Within r²SCAN+rVV10, a substrate-free Hf0.5Zr0.5O2 film 6 cation layers thick, cut parallel to the (101) plane of the tetragonal P42/nmc crystal (indexed on a 3.6 × 3.6 × 5.2 Å cell, Hf and Zr in alternate planes, bare, doped with 1 Si for Hf per 45 Å² cell, dopants in the outermost cation layer) (remark: not checked against measurements; the doped film is only metastable) is found to have a Si substitution energy referenced to α-cristobalite (taken up) and monoclinic HfO2 (given off) of 0.657 eV per Si and a doping-induced change in the vacuum level difference (dopant-side surface minus opposite surface) of 0.88 eV.